Computed values

According to the study of doping limits (r2SCAN, against HSE06's band edges), pabstite (BaSnSi3O9) has an n-type pinning energy below the CBM of 0.59 eV and an E_pin(p-type) − E_VBM of 1.05 eV.
According to r2SCAN+rVV10, the (011) facet of orthorhombic Sc4SiS2 (Cmcm) has a surface energy σ of 1.27 J m⁻².
At the an optimally tuned hybrid (PBE-based, with a spin-orbit correction) level, cubic Zn2Ge3O8 (P4332) shows a theoretical optimally tuned hybrid-functional separation between the lowest direct gap and the fundamental gap of 0.05 eV.
According to r2SCANh, tetragonal BeCAs2 (I-42d) has an E_f of 0.30 eV/atom.
According to r²SCAN, orthorhombic AgCu2AsS4 (Pmn21) has a modulus of rigidity (G) of 27 GPa and a Young's modulus of 71 GPa.
At the r²SCAN level, the (310) facet of tetragonal LaMg4Cu2 intermetallic (P42/mnm) shows a surface energy σ of 0.98 J m⁻².
According to r²SCAN, tetragonal Mg8Pb intermetallic (I4/mmm) has a mass density of 3.21 g/cc, an energy relative to competing phases of 31 meV atom⁻¹, a cohesive energy per atom of 1.86 eV/atom and a total density of states (TDOS) at EF of 0.37 per eV per atom.
At the r²SCAN level, cubic KCePd6Se8 (potassium cerium palladium selenide) (Pm-3) shows a bulk modulus B of 83 GPa.
According to r²SCAN, the (110) surface of RbNbSBr4 (P4/n) (remark: may be polar) has a surface energy σ of 0.22 J m⁻².
According to r²SCAN, orthorhombic GdLuO3 (gadolinium lutetium oxide) (Pnma) has a maximum local moment m_max of 6.85 μB, a volume magnetization μ0M of 0.00 T and an energy of the lowest non-ferromagnetic order relative to the ferromagnetic state of -1 meV per magnetic atom.
At the G0W0 from r2SCAN level, tetragonal PbZrO4 (lead zirconium oxide) (I41/a) shows a theoretical QP gap at the G0W0 level of 3.06 eV.
According to r2SCAN+rVV10, hexagonal GaMo3Te3 (gallium molybdenum telluride) (P63/m) has a total magnetic moment per atom of 0.00 Bohr magnetons per atom.
According to r²SCAN, monoclinic Al2Si2O7 (C2/m) has a bulk modulus B of 195 GPa.
According to r²SCAN, triclinic Cu8Ga7NbO16 (copper gallium niobium oxide) (P1) has a V/N of 12.0 Å^3/atom.
According to r²SCAN, the (0001) facet of rhombohedral Zr5Al2C3 (zirconium aluminum carbide) (R-3m) has an Ead of F using r²SCAN of -3.369 eV.
According to r²SCAN, the (001) facet of layered perovskite Sr2VO4 (remark: on (001), next to O and Sr) has a r2SCAN H2* dissociation barrier of 0.27 eV, an activation barrier Ea for dissociative adsorption of H2(g) calculated with the r2SCAN functional of 0.184 eV, a r2SCAN final-state (FS) energy of H2 split into neighbouring adsorbates of 0.15 eV and a TS energy for H2 bond scission calculated with the r2SCAN meta-GGA of 0.18 eV.
According to r2SCANh, triclinic Hf8Si(CN2)15N2 (P1) has a V/N of 16.4 Å^3/atom.
At the r²SCAN level, a neutral vacant Zn site (VZn) in tetragonal Sr2Pd7ZnP3 (strontium palladium zinc phosphide) (I-4m2) shows a change in total supercell magnetisation on introducing a vacancy of 0.00 μB.
At the r²SCAN level, the (011) facet of orthorhombic LuNiRu intermetallic (Imma) (remark: on (011), O next to Lu, H to Lu and Ni) shows a r2SCAN H2O* dissociation barrier of 0.20 eV and a TS energy for H2O bond scission calculated with the r2SCAN meta-GGA of -0.93 eV.
At the r2SCAN+rVV10, without spin-orbit coupling, at 300 K level, tetragonal Ag2AlBS4 (I-4) shows a DOS effective mass of electrons mde of 0.30 mₑ and a m*_DOS,h of 2.68 mₑ.
At the r2SCAN+rVV10 level, orthorhombic Sc5As2Se (Pnma) shows a bulk modulus B of 94 GPa.
At the r2SCANh level, triclinic Bi7Ti16SbO44 (P1) shows a theoretical electronic band gap Eg with SOC included of 3.35 eV, a mass density of 6.14 g/cc and an energy relative to competing phases of 7 meV atom⁻¹.
At the r2SCAN+rVV10 level, the (116) facet of tetragonal YIr2In7 intermetallic (I4/mmm) shows a workfunction of 4.27 eV.
According to r2SCAN+U, orthorhombic Cu3Co9O16 (copper cobalt oxide) (C222) has a modulus of rigidity (G) of 86 GPa and a Young's modulus of 227 GPa.
According to r2SCAN+rVV10, Ba3Hg3Bi4 (I-43d) has a bulk modulus B of 39 GPa.
At the r²SCAN level, the (211) facet of cubic NbRu2Be intermetallic (Fm-3m) shows a surface energy σ of 2.75 J m⁻².
When OsAs2 (Pnnm) is measured, the optical gap is 0.9 eV (300 K, direct). At the HSE06 level, omeiite (OsAs2) shows a theoretical energy gap of 1.28 eV.
At the r²SCAN level, orthorhombic FeGaAl intermetallic (Pmmm) shows a mass density of 5.46 g/cc, an energy relative to competing phases of 12 meV atom⁻¹, a cohesive energy per atom of 3.87 eV/atom and a total density of states (TDOS) at EF of 0.09 per eV per atom.
At the r²SCAN level, tetragonal TiPt6Ga intermetallic (P4/mmm) shows a total magnetic moment per atom of 0.00 Bohr magnetons per atom.
At the r2SCAN+U level, the (121) facet of orthorhombic NdFeO3 (neodymium iron oxide) (Pnma) shows a H adsorption energy at an anion site of -1.07 eV.
According to r2SCAN+rVV10, LaGaSn (Cmcm) has a mass density of 6.44 g/cc, an energy relative to competing phases of 285 meV atom⁻¹, a cohesive energy per atom of 4.12 eV/atom and a total density of states (TDOS) at EF of 0.94 per eV per atom.
At the r²SCAN level, Zr3Sn (I-4) shows a bulk modulus B of 98 GPa.